DFT results

LiRh₂As (Fm3̄m), at 6 GPa by PBEsol -> lowest optical phonon at the zone centre (negative if imaginary) 189.2 cm⁻¹
ScGe2TaO6 (P4/mmm) by SevenNet-l3i5 (machine-learned potential) -> lowest optical phonon at the zone centre (negative if imaginary) -306.1 cm⁻¹
anatase HfO₂, [110], [001] shear strain component = +3.6% by PBEsol -> lowest optical phonon at the zone centre (negative if imaginary) 116.5 cm⁻¹, mean electronic relative permittivity 4.143 [measured: unstrained HfO2 (phase not stated): electronic permittivity 4 (refractive index squared)]
Si₂CGe (P3m1), ε = -3.6% along [0001], all other strain components zero by r2SCAN -> lowest optical phonon at the zone centre (negative if imaginary) 96.19 cm⁻¹